Computed values

According to HSE06, a Tc substitutional on Ti in antiferrodistortive STO (charge -1, spin 1, about C2h symmetry, nucleus: Tc with 6 O at 1.98 to 2.02 Å, part of the defect and with the most spin) (remark: not checked against measurements; some of the distortion may be the host's own) has an e²qQ/h of ⁹⁹Tc of -20.8 MHz and a η of 0.13.
According to PBEsol on HSE06 geometries, Tc on Mg's site in MgO (Fm-3m) (charge +3, spin 1, about D4h symmetry, nucleus: Tc with 6 O at 1.93 to 2.01 Å, part of the defect and with the most spin) (remark: not checked against measurements) has an e²qQ/h of ⁹⁹Tc of 30.3 MHz.
At the DD-PBE0 on HSE06 geometries level, a Tc substitutional on Ge in rutile germania (P42/mnm, tetragonal) (charge -1, spin 1, about D2h symmetry, nucleus: Tc with 6 O at 2.00 to 2.01 Å, part of the defect and with the most spin) (remark: not checked against measurements) shows an e²qQ/h of ⁹⁹Tc of -52.4 MHz.